Computed values

We ran r2SCAN+rVV10 on the cobalt digermanide (111)/beryllium telluride (100) interface, lattice match 2 (remark: this method failed a lab check: work of separation) and found that its work of interfacial separation is 1.04 J/m².
When the Y5Si3(0001)/Mn2Au(110) interface is calculated with r2SCAN+rVV10, the work of interfacial separation is 2.35 J/m², the smallest cross-interface atomic separation is 2.51 Å and the interfacial contact potential is -1.12 eV.
We ran r2SCAN+rVV10 on the dititanium oxide (0001)/aluminum antimonide (111)B interface (remark: this method failed a lab check: work of separation) and found that its work of interfacial separation is 3.07 J/m².
When Pna21 ZnCl2(010) on P-3m1 SrMg2As2(10-11) is calculated with r2SCAN+rVV10, the work of interfacial separation is 0.779 J/m², the smallest cross-interface atomic separation is 2.32 Å and the interfacial dipole energy is 1.97 eV.
We ran r2SCAN+rVV10 on Pna21 MgSiN2(120) on Pmc21 ScAlN2(100) [wurtzite (11-20)], fit 2 and found that its work of interfacial separation is 2.19 J/m², its smallest cross-interface atomic separation is 1.55 Å and its interfacial dipole energy is 0.441 eV.
When the platinum(110)/boron arsenide (110) interface is calculated with r2SCAN+rVV10 (remark: this method failed a lab check: work of separation), the work of interfacial separation is 3.35 J/m².
When Fd-3m PrPt2(100) on F-43m AlSb(100), fit 2 is calculated with r2SCAN+rVV10 (remark: this method failed a lab check: work of separation), the work of interfacial separation is 2.78 J/m².
We ran r2SCAN+rVV10 on F-43m CdS(110) on I-42d ZnSnAs2(110) and found that its work of interfacial separation is 1.31 J/m², its smallest cross-interface atomic separation is 2.35 Å and its interfacial dipole energy is 0.138 eV.
When the zinc oxide (10-10)/selenium(10-10) interface, lattice match 2 is calculated with r2SCAN+rVV10, the work of interfacial separation is 0.444 J/m², the smallest cross-interface atomic separation is 2.54 Å and the interfacial dipole energy is 0.301 eV.
We ran r2SCAN+rVV10 on the calcium oxide (100)/barium selenide (100) interface and found that its work of interfacial separation is 0.476 J/m², its smallest cross-interface atomic separation is 2.87 Å and its interfacial dipole energy is -0.967 eV.
When the zirconium pentatelluride (010)/actinium(111) interface is calculated with r2SCAN+rVV10, the work of interfacial separation is 1.79 J/m², the smallest cross-interface atomic separation is 3.17 Å and the interfacial contact potential is 1.39 eV.
We ran r2SCAN+rVV10 on Fm-3m NaCl(100) on R-3m Ca2AsI(10-14) and found that its work of interfacial separation is 0.302 J/m², its smallest cross-interface atomic separation is 2.95 Å and its interfacial dipole energy is -0.712 eV.